[r²SCAN+rVV10 shifted to the HSE06 gap] AuKTe3 in No. 15: 589 nm refractive index along an indicatrix axis inclined at 35° to a = 3.34, index of refraction for b-polarized light (589 nm) = 3.89, principal refractive index at 589 nm (axis inclined 44° to c) = 5.17
[r²SCAN+rVV10] Gd2NBr3 in P-1: magnetic ordering (Curie) temperature = 1.3 K, mean-field transition temperature TMF = 7.0 K, asymptotic Curie temperature = -15 K
[r2SCAN] CaCd2O4Sr in No. 65: electric field gradient Vzz at Sr = 2.50 ×10²¹ V/m², (Vxx − Vyy)/Vzz at the Sr site = 0.42, absolute value of the nuclear quadrupole coupling constant of strontium = 18.4 MHz, highest Sr NQR frequency = 3.02 MHz, electric field gradient Vzz at Ca = 0.77 ×10²¹ V/m², (Vxx − Vyy)/Vzz at the Ca site = 0.72
[HSE06] MoO7P2 in No. 4: calculated direct gap Eg^dir = 2.04 eV